{"compound": "In₂AgSc", "space_group": "P4/mmm", "method": "r2SCAN", "formation enthalpy [eV atom⁻¹]": -0.4}
{"compound": "Rh3CuGa4", "space_group": "I4/mmm", "method": "r2SCAN", "volume-specific absorption cross-section σ_abs/V of a small sphere in H₂O (400–700 nm) [μm²/μm³]": 17, "volume-specific absorption cross-section σ_abs/V of a small sphere in H₂O (700–1350 nm) [μm²/μm³]": 5.4}